Task: estimate the DFT-LDA result for a (11-20)-oriented ordered Cd0.25Hg0.75Te surface in R3m (11.5 Å film) (remark: doubtful: it includes the strain energy of another functional's geometry).
Answer: surface energy γ 0.36 J/m²

Q: What does HSE06 hybrid DFT give for BiBrCdCl5Rb in P1?
A: The mixing enthalpy with respect to P312 RbCdBiBr6 and P312 RbCdBiCl6 is 0.149 meV/atom.

Q: What does DFT-LDA give for a V_{N}^0 center (next to 2 Hf and 4 Ti) in Hf3N6Ti2Zr in P4/mmm (48-atom cell)?
A: The average DOS within approximately ±0.4 eV of the Fermi level is 0.388 states/eV per atom.

Q: What does r2SCAN meta-GGA give for Pd2Y3 in P4/mbm?
A: The formation energy from the elements is -0.75 eV per atom.

Q: What does HSEsol give for a Sb_{Se}^0 center (site 2 of 2) in La4SbSe2Sn in P2/m (32-atom cell)?
A: The average DOS within approximately ±0.4 eV of the Fermi level is 0.241 states/eV per atom.

Q: What does DFT (PBEsol) give for a C_{i}^0 center in CoGa10NiSc2 in P4/mmm (28-atom cell, from the pure elements)?
A: The E_form is 2.05 eV.

Q: What does DFT (PBEsol) give for Ge2Ru3SiZr3 in P-62m?
A: The atomic volume is 15.9 Å³ per atom.

Q: What does r²SCAN+D3(BJ) give for AsBi2TeY4 in P2/m?
A: The average DOS within approximately ±0.4 eV of the Fermi level is 0.300 states/eV per atom.